Simulation summary

* tetragonal Cu1 Ga3 Pr1 (space group I4mm, #107): r2SCAN (remark: metallic, and in good metals electrons carry most of the heat) K/G 1.78, longitudinal sound velocity 4.61 km s⁻¹, S-wave velocity V_S 2.62 km s⁻¹, mean sound speed 2.91 km s⁻¹, characteristic Debye temperature Θ 327 K, minimal lattice thermal conductivity (k_min) 0.78 W/m-K
* Co6Ga5Al (space group Cmmm): r2SCAN (remark: metallic, and in good metals electrons carry most of the heat) K/G 1.93, longitudinal sound velocity 5.98 km s⁻¹, S-wave velocity V_S 3.31 km s⁻¹, mean sound speed 3.69 km s⁻¹, characteristic Debye temperature Θ 485 K, minimal lattice thermal conductivity (k_min) 1.4 W/m-K
* MgSiS3 (space group P21/m): r2SCAN+rVV10 K/G 1.54, longitudinal sound velocity 4.69 km s⁻¹, S-wave velocity V_S 2.76 km s⁻¹, mean sound speed 3.06 km s⁻¹, characteristic Debye temperature Θ 328 K, minimal lattice thermal conductivity (k_min) 0.74 W/m-K
* antiperovskite Ca3SnO: r2SCAN K/G 1.17, longitudinal sound velocity 5.84 km s⁻¹, S-wave velocity V_S 3.70 km s⁻¹, mean sound speed 4.07 km s⁻¹, characteristic Debye temperature Θ 430 K, minimal lattice thermal conductivity (k_min) 0.93 W/m-K
* rhombohedral B2 Ba1 Hf1 O6 (space group R-3c, #167): r2SCAN K/G 2.63, longitudinal sound velocity 5.22 km s⁻¹, S-wave velocity V_S 2.62 km s⁻¹, mean sound speed 2.94 km s⁻¹, characteristic Debye temperature Θ 372 K, minimal lattice thermal conductivity (k_min) 1.1 W/m-K
* Cs2RuO4 (space group Pnma): r2SCAN K/G 2.27, longitudinal sound velocity 2.84 km s⁻¹, S-wave velocity V_S 1.50 km s⁻¹, mean sound speed 1.67 km s⁻¹, characteristic Debye temperature Θ 176 K, minimal lattice thermal conductivity (k_min) 0.41 W/m-K
* cubic Co16 Ni13 (space group I-43m, #217): r2SCAN (remark: metallic, and in good metals electrons carry most of the heat) K/G 3.36, longitudinal sound velocity 5.70 km s⁻¹, S-wave velocity V_S 2.63 km s⁻¹, mean sound speed 2.96 km s⁻¹, characteristic Debye temperature Θ 399 K, minimal lattice thermal conductivity (k_min) 1.2 W/m-K
* rhombohedral Cu1 In4 Mn1 S8 (space group R3m, #160): r2SCAN (remark: metallic, and in good metals electrons carry most of the heat) K/G 3.19, longitudinal sound velocity 4.82 km s⁻¹, S-wave velocity V_S 2.26 km s⁻¹, mean sound speed 2.55 km s⁻¹, characteristic Debye temperature Θ 274 K, minimal lattice thermal conductivity (k_min) 0.68 W/m-K
* tetragonal Bi1 Co1 La2 Mg1 (space group P4/mmm, #123): r2SCAN+rVV10 (remark: metallic, and in good metals electrons carry most of the heat) K/G 1.62, longitudinal sound velocity 3.83 km s⁻¹, S-wave velocity V_S 2.23 km s⁻¹, mean sound speed 2.47 km s⁻¹, characteristic Debye temperature Θ 247 K, minimal lattice thermal conductivity (k_min) 0.52 W/m-K
* RhAuBi4 (space group P4/mmm): r2SCAN+rVV10 (remark: metallic, and in good metals electrons carry most of the heat) K/G 3.70, longitudinal sound velocity 3.14 km s⁻¹, S-wave velocity V_S 1.40 km s⁻¹, mean sound speed 1.58 km s⁻¹, characteristic Debye temperature Θ 158 K, minimal lattice thermal conductivity (k_min) 0.37 W/m-K
* orthorhombic Ba1 O3 Sn2 (space group Imma, #74): r2SCAN K/G 4.15, longitudinal sound velocity 2.97 km s⁻¹, S-wave velocity V_S 1.27 km s⁻¹, mean sound speed 1.43 km s⁻¹, characteristic Debye temperature Θ 153 K, minimal lattice thermal conductivity (k_min) 0.40 W/m-K
* tetragonal Cs2 F6 Rh1 (space group I4/mmm, #139): r2SCAN K/G 2.50, longitudinal sound velocity 2.49 km s⁻¹, S-wave velocity V_S 1.27 km s⁻¹, mean sound speed 1.42 km s⁻¹, characteristic Debye temperature Θ 155 K, minimal lattice thermal conductivity (k_min) 0.38 W/m-K